Simulation summary

Au2B2SeS3 (C2, monoclinic), CB electrons | HSE06 + spin-orbit coupling | (PF/τ)_max (300 K): 6.6 ×10¹⁰ W/(m K² s) | (PF/τ)_max (600 K): 26 ×10¹⁰ W/(m K² s) | (PF/τ)_max (900 K): 51 ×10¹⁰ W/(m K² s)
spinel ZnGa2O4 | r2SCAN | phonon free energy at 50 K: 69 meV/atom | phonon free energy at 100 K: 68 meV/atom | phonon free energy at 200 K: 61 meV/atom | phonon free energy at 298 K: 46 meV/atom | phonon free energy at 600 K: -33 meV/atom | phonon free energy at 1000 K: -194 meV/atom
V2O3 (C2/c) | HSE06 | electronic part of the relative permittivity (εel): 5.69 | refraction index: 2.39 | refractive index anisotropy (Δn): 0.140 | normal-incidence reflectivity from ε∞: 0.168 | electronic polarizability: 7.39 Å³ per formula unit
bismuth magnesium iridium oxide BiMg2IrO8 (Cmmm, orthorhombic), at T = 600 K | r2SCAN | κph ∥ a: 4.8 W m⁻¹ K⁻¹ | phonon thermal conductivity along b: 3.9 W m⁻¹ K⁻¹ | lattice thermal conductivity κl in the c direction: 8.5 W m⁻¹ K⁻¹
CuGaOS (P2_1/c, monoclinic), hole transport | HSE06 + spin-orbit coupling | thermopower S with 1e+18 carriers/cm³ at 600 K: 758 uV/K | thermopower S with 1e+19 carriers/cm³ at 600 K: 560 uV/K | thermopower S with 1e+20 carriers/cm³ at 600 K: 362 uV/K | thermopower S with 1e+21 carriers/cm³ at 600 K: 166 uV/K
Ca3La3(BO3)5 (P6_3mc, hexagonal) | r2SCAN | max. polar LO freq.: 1375 1/cm
yttrium bismuth oxide YBiO3 (Pnma, orthorhombic), CB electrons | r²SCAN + spin-orbit coupling | thermopower S with 1e+18 carriers/cm³ at 900 K: -785 uV/K | thermopower S with 1e+19 carriers/cm³ at 900 K: -587 uV/K | thermopower S with 1e+20 carriers/cm³ at 900 K: -388 uV/K | thermopower S with 1e+21 carriers/cm³ at 900 K: -190 uV/K
NiAs-type AlAs (P63/mmc), at 300 K | r2SCAN (remark: metallic, and in good metals electrons carry most of the heat; the lattice part leaves out scattering by electrons, so may be too high) | carrier thermal conductivity at 300 K according to the Wiedemann–Franz law: 19 W m⁻¹ K⁻¹ | κL along a in a single 100 nm grain: 3.0 W m⁻¹ K⁻¹ | lattice contribution to the thermal conductivity along b within one grain of size 100 nm: 3.0 W m⁻¹ K⁻¹ | lattice thermal conductivity along the c axis within a single 100 nm grain: 5.1 W m⁻¹ K⁻¹